Computed values

Fe4Ga4SiGe (space group No. 12) by PBEsol (remark: not the ground state) => net moment 0.5 μB per atom
rutile VO2 (space group No. 136), +2% uniaxial strain along [110] by PBEsol+SOC => net moment 0.3 μB per atom
InNbCu4 (space group F-43m) by HSE06 => net moment 0.3 μB per atom
Fe8CoNi3 (space group C2/m) by PBEsol => net moment 2.1 μB per atom
YCoSi (space group No. 129) by r²SCAN+SOC => net moment 0.1 μB per atom
HfOsCoGa (space group F-43m), on the lattice of HfFeCoGa by HSE06 => net moment 0.0 μB per atom
NaMoTl2F6 (space group No. 225) by LDA => net moment 0.3 μB per atom
HfFe5S6 (space group No. 162) by PBEsol (remark: not the ground state) => net moment 0.5 μB per atom
Pd2NiGa (space group P4/mmm) by PBEsol => net moment 0.1 μB per atom
GdSeF (space group No. 129) by r2SCAN => net moment 2.3 μB per atom
CaMgVI6 (space group P312), +2% biaxial strain in the (0001) plane, other dimensions held by rVV10 => net moment 0.3 μB per atom
MnIn (space group No. 191), -1% uniaxial strain along [11-20] by HSE06 => net moment 2.0 μB per atom
Ag2MnGeS4 (space group No. 82) by PBEsol+SOC => net moment 0.0 μB per atom
gamma′-Ni3Al (space group No. 221) by optB86b-vdW+SOC => net moment 0.2 μB per atom [lab value: saturation moment per atom 0.0563 μB (magnetization measurement)]
AgAuNi10 (space group C2/m) by r2SCAN => net moment 0.6 μB per atom
GdCuOSe (space group No. 129) by HSEsol => net moment 1.8 μB per atom
L12 VPd3 by r²SCAN+SOC (remark: not the ground state; doubtful) => net moment 0.3 μB per atom
ErPtBi (space group No. 216), +1% biaxial strain in the (001) plane by r2SCAN => net moment 1.0 μB per atom
Al2CrN3 (space group No. 12), on the lattice of Sc2CrN3 by r2SCAN => net moment 0.0 μB per atom
ZrVO4 (space group No. 7) by MVS => net moment 0.2 μB per atom
Fe3Al2Sn (space group P-3m1) by r²SCAN+SOC => net moment 1.0 μB per atom
Ba2LaRuO6 (space group P-1), at 4 GPa by r2SCAN (remark: not the ground state) => net moment 0.3 μB per atom
HfVS2Se2 (space group P2/m) by optB86b-vdW => net moment 0.2 μB per atom
CaRuO4 (space group I41/a) by PBEsol+SOC => net moment 0.0 μB per atom